| compound | symmetry | system | functional | avg. 1NN radial relaxation around the defect (+ outward, − inward) [Å] | maximum atomic displacement in the host lattice [Å] |
|---|---|---|---|---|---|
| La8AsTe4S3 | R-3m | neutral La vacancy (next to 3 S and 3 Te), 32-atom cell | r2SCAN | 0.048 | 0.143 |